Calculated properties

Formula & Case & Theory & Remark & Arithmetic mean of the S-Sn ICOHP over added S atoms bonded to 2 Sn [eV] & ICOBI_avg (S–Sn) for added S with 2 S–Sn bonds \\
\hline
initially bare rutile SnO2(110), after replacing 1.6 O per nm² by S & surface unit cell of 1.29 nm² & r2SCAN+rVV10 & from a provisional projection; sensitive to the slab's thickness & -5.46 & 0.80 \\